Computed values

CoSi2 (Fm-3m, no. 225), silicon atoms randomly occupying cobalt lattice sites, 5.8 defects per 100 lattice sites, i.e. 17% of the Co sublattice by DFT-PBEsol -> d_min(Co–Co) 3.72 Å, d_min(Co–Si) 2.20 Å, d_min(Si–Si) 2.39 Å